| Formula | Space group | System | Method | Remark | Result |
|---|---|---|---|---|---|
| monoclinic BaAl4O7 | C2/c, no. 15 | +3.6% axial strain along [001] at fixed cross-section | r2SCAN | doubtful | hole effective mass (harmonic mean over directions) 2.093 m₀ |
| rhombohedral InGaMgO4 | R3m, no. 160 | +0.8% (0001) biaxial strain | LDA | doubtful | hole effective mass (harmonic mean over directions) 2.474 m₀ |
| Mg4SSe2Te | C222 | +1.6% uniaxial strain along [001] | r2SCAN | - | hole effective mass (harmonic mean over directions) 1.415 m₀; strain energy E_s 0.600 meV per atom; σ (uniaxial, tension positive) 0.468 GPa |
| In4P3As | R3m | - | r2SCAN | - | hole effective mass (harmonic mean over directions) 0.136 m₀ |
| hexagonal CaBi2HfO6 | P-6m2, no. 187 | - | PBEsol | doubtful: two programs disagree under PBEsol | hole effective mass (harmonic mean over directions) 1.715 m₀ |
| rhombohedral LaH2I | R-3m, no. 166 | - | rev-vdW-DF2 | doubtful: two programs disagree under rev-vdW-DF2 | hole effective mass (harmonic mean over directions) 1.759 m₀ |
| monoclinic C4H4O2 | P21, no. 4 | - | HLE17 | doubtful | hole effective mass (harmonic mean over directions) 3.591 m₀ |
| triclinic ordered KGaI0.5Br2.5 | P1, no. 1 | - | r2SCAN | - | hole effective mass (harmonic mean over directions) 1.440 m₀; G_H 4.08 GPa; E_VRH 10.98 GPa; VRH Poisson's ratio 0.345; polycrystalline P-wave velocity 2.204 km s⁻¹ |
| beta-oxygen | R-3m, no. 166 | +2% (0001) biaxial strain | HSE06+D3 | doubtful | hole effective mass (harmonic mean over directions) 5.101 m₀ |
| triclinic C5H10N10O2 | P-1, no. 2 | pressurized to 0.5 GPa | r²SCAN+D3(BJ) | doubtful: the cell isn't fully relaxed | hole effective mass (harmonic mean over directions) 4.556 m₀ |
| tetragonal GdAgS2 | I41md, no. 109 | - | LDA+U | - | hole effective mass (harmonic mean over directions) 0.526 m₀; largest single-site spin moment (m_max) 6.953 μB |
| ZrTiO4 | P-421m | - | LDA | - | hole effective mass (harmonic mean over directions) 2.304 m₀ |
| tetragonal MgB2GeN4 | I-42m, no. 121 | - | LDA | - | hole effective mass (harmonic mean over directions) 0.700 m₀ |
| TlNiAlF6 | P312 | +2.4% biaxial strain in the (0001) plane | PBEsol+U | - | hole effective mass (harmonic mean over directions) 1.289 m₀; largest single-site spin moment (m_max) 1.789 μB; strain energy E_s 5.859 meV per atom; mean in-plane normal stress in the tension-positive convention 2.462 GPa |
| rhombohedral KRhSe2 | R-3m, no. 166 | - | mBJ | - | hole effective mass (harmonic mean over directions) 1.461 m₀ |
| orthorhombic Al2PoTe2 | Imm2, no. 44 | - | optB88-vdW | - | hole effective mass (harmonic mean over directions) 0.595 m₀; G_H 16.66 GPa; E_VRH 42.58 GPa; VRH Poisson's ratio 0.278; polycrystalline P-wave velocity 3.277 km s⁻¹ |
| Y2AsPO6 | R3m | - | r2SCAN | doubtful | hole effective mass (harmonic mean over directions) 7.371 m₀ |
| cubic LiNbIrGa | F-43m, no. 216 | - | PBEsol | - | hole effective mass (harmonic mean over directions) 0.239 m₀; G_H 88.76 GPa; E_VRH 229.7 GPa; elastic constant C11 251.7 GPa; elastic constant C12 152.8 GPa |
| orthorhombic ordered Mg0.25Hg0.25Zn0.5Te | Ama2, no. 40 | - | r2SCAN | - | hole effective mass (harmonic mean over directions) 0.237 m₀; ΔE vs. I-42m order 2.522 meV per atom |
| SiAsS3 | C2/m | - | TPSS | - | hole effective mass (harmonic mean over directions) 1.137 m₀; median optical transition energy 4.286 eV |
| Li5NCl2 | Immm | - | r2SCAN | - | hole effective mass (harmonic mean over directions) 3.151 m₀ |
| C10H12O8 | P-1 | at 6 GPa | MGGAC | - | hole effective mass (harmonic mean over directions) 3.292 m₀ |
| tetragonal K4OBr2 | I4/mmm, no. 139 | uniaxial strain ε = +3% along [110] | r2SCAN | doubtful | hole effective mass (harmonic mean over directions) 1.646 m₀ |
| C14H6Br2O2 | P-1 | - | rVV10 | - | hole effective mass (harmonic mean over directions) 3.805 m₀ |
| triclinic C4H5N3O5 | P-1, no. 2 | - | LDA | doubtful | hole effective mass (harmonic mean over directions) 3.569 m₀ |
| monoclinic Li2CdTe2 | P21/m, no. 11 | - | LDA | - | hole effective mass (harmonic mean over directions) 0.503 m₀ |
| orthorhombic ordered Mg0.4Cd0.6S0.6Se0.4 | Imm2, no. 44 | uniaxial strain ε = +1% along [001] | r2SCAN | doubtful | hole effective mass (harmonic mean over directions) 0.538 m₀ |
| tetragonal CsNa2SbSe4 | I-42m, no. 121 | uniaxial strain ε = -0.8% along [100] | mBEEF | - | hole effective mass (harmonic mean over directions) 3.750 m₀; strain energy E_s -0.192 meV per atom; σ (uniaxial, tension positive) -0.181 GPa |
| β-magnesium molybdate | - | +4.5% axial strain along [100] at fixed cross-section | r2SCAN | doubtful | hole effective mass (harmonic mean over directions) 6.304 m₀ |
| orthorhombic barium indate | - | uniaxial strain ε = +1% along [010] | r²SCAN+D3(BJ) | doubtful | hole effective mass (harmonic mean over directions) 0.739 m₀ |
| rhombohedral CaAlBSnO6 | R3, no. 146 | - | r2SCAN | doubtful | hole effective mass (harmonic mean over directions) 1.787 m₀ |
| C2H6Zn | P21/c | at 1 GPa | rMGGAC | doubtful | hole effective mass (harmonic mean over directions) 2.229 m₀ |